Calculated properties

AuScS2 [P2/c, no. 13] / r²SCAN shifted to the HSE06 gap / n_b(589 nm): 2.84 / RI (λ = 589 nm, ⊥ ab plane): 2.92 / a-axis refractive index at 589 nm: 3.17
Pb2Bi2Se5 [P-3m1, no. 164] / r²SCAN+rVV10 shifted to the HSE06 gap / ordinary index n_o at 589 nm (E ⊥ c): 5.85 / RI at 589 nm (along c): 4.97
K2LaBiTe4 [P2/m, no. 10] / r²SCAN shifted to the HSE06 gap+SOC / refractive index at 589 nm nearly normal to the ab plane: 3.29 / index of refraction at 589 nm along a principal axis tilted 9° from a: 4.08 / n_b(589 nm): 4.52
Tl3UNp2S6 [C2/m] / r²SCAN+rVV10 shifted to the HSE06 gap / index of refraction at 3° to the b-axis for a wavelength of 589 nm: 2.33 / index of refraction at 589 nm along a principal axis tilted 33° from a: 2.82 / 589 nm refractive index for polarization 15° off the c-axis: 3.07
Li3Tl(NO3)4 [R32, no. 155] / r²SCAN shifted to the HSE06 gap / ordinary index n_o at 589 nm (E ⊥ c): 1.92 / RI at 589 nm (along c): 1.55
Ba2FeO3F [P4/nmm] / r²SCAN+U shifted to the HSE06 gap / ordinary index n_o at 589 nm (E ⊥ c): 2.03 / RI at 589 nm (along c): 1.97
Li2CaPuO6 [R-3, no. 148] / r²SCAN shifted to the HSE06 gap+SOC / ordinary index n_o at 589 nm (E ⊥ c): 3.20 / RI at 589 nm (along c): 2.31
AgZn3InS5 [P1, no. 1] / r²SCAN shifted to the HSE06 gap / index of refraction at 28° to the b-axis for a wavelength of 589 nm: 2.49 / 589 nm refractive index for polarization 37° off the c-axis: 2.49 / index of refraction at 589 nm along a principal axis tilted 24° from a: 2.50
Bi2O2(C4O4) [C2/m, no. 12] / r²SCAN+rVV10 shifted to the HSE06 gap / index of refraction at 589 nm along a principal axis tilted 35° from a: 1.94 / n_b(589 nm): 2.21 / 589 nm refractive index for polarization 40° off the c-axis: 2.33
Bi3GaS6 [Cmc21, no. 36] / r²SCAN shifted to the HSE06 gap+SOC / a-axis refractive index at 589 nm: 4.64 / n_b(589 nm): 4.54 / RI at 589 nm (along c): 4.57
Fr2PaCl6 [P-3m1, no. 164] / r²SCAN+rVV10 shifted to the HSE06 gap / ordinary index n_o at 589 nm (E ⊥ c): 1.73 / RI at 589 nm (along c): 1.71
Pb2Cd(BO3)2 [C2/m, no. 12] / r²SCAN shifted to the HSE06 gap / 589 nm refractive index for polarization 13° off the c-axis: 2.07 / n_b(589 nm): 2.16 / index of refraction at 589 nm along a principal axis tilted 16° from a: 2.25
Cs2PoS2 [Cmc21, no. 36] / r²SCAN+rVV10 shifted to the HSE06 gap / a-axis refractive index at 589 nm: 3.45 / n_b(589 nm): 2.20 / RI at 589 nm (along c): 2.93
Bi2O2S [C2/c, no. 15] / r²SCAN shifted to the HSE06 gap / n_b(589 nm): 2.84 / 589 nm refractive index for polarization 26° off the c-axis: 3.16 / index of refraction at 589 nm along a principal axis tilted 12° from a: 3.60
Na3Li2AtO6 [C2/m, no. 12] / r²SCAN shifted to the HSE06 gap / refractive index at 589 nm nearly normal to the ab plane: 1.87 / n_b(589 nm): 1.93 / index of refraction at 589 nm along a principal axis tilted 8° from a: 1.93
Na2ThGeS4 [P2/m, no. 10] / r²SCAN shifted to the HSE06 gap / RI (λ = 589 nm, ⊥ ab plane): 2.51 / n_b(589 nm): 2.84 / a-axis refractive index at 589 nm: 2.88